| Compound | System | Theory | Remark | Result |
|---|---|---|---|---|
| CoSi₂ grown by thermal ALD on Co/Si-terminated CoSi₂(110) with sequential pulses of Co(Me-AMD)2 and then SiH₂I₂ | doses: 10 Pa for 2 s then 100 Pa for 10 s, with 5 s purges, Me-amd: N,N'-dimethylacetamidinate | a mean-field microkinetic model on optB88-vdW//rev-vdW-DF2 (worse than guessing on published processes) | this model missed its lab check; the model has no sink for the precursor's carbon, so any that stays limits growth; some by-products' volatility is assumed; self-limited growth, with solid C favoured | net Co loading per cycle at T = 300 °C 2.2 atoms/nm²; net Si loading per cycle at T = 300 °C 4.4 atoms/nm²; net Co loading per cycle at T = 400 °C 2.2 atoms/nm²; net Si loading per cycle at T = 400 °C 4.4 atoms/nm² |
| Co(CO)₃(NO) + 1,3-CHD thermal ALD of Co on an Co(0001) substrate | doses: 10 Pa for 2 s then 100 Pa for 10 s, with 5 s purges, chd: 1,3-cyclohexadiene | a mean-field microkinetic model on rev-vdW-DF2 (worse than guessing on published processes) | this model missed its lab check; may miss an oxide, with no Hubbard U; the model has no sink for the precursor's carbon, so any that stays limits growth; saturation is unsure, as dense layers rebuild the surface; no growth of Co, with solid CoN (which is unstable to its elements at 300 °C, and so stands for an impure film) favoured; that may be false, as this functional puts deposition too far uphill | net Co loading per cycle at T = 100 °C 0.00 atoms/nm²; net Co loading per cycle at T = 200 °C 0.12 atoms/nm² |